Computed values

1. ZnSnSi$_2$O$_6$ (R$\bar{3}$, #148): r²SCAN+rVV10 E$_f$ -2.34 eV/atom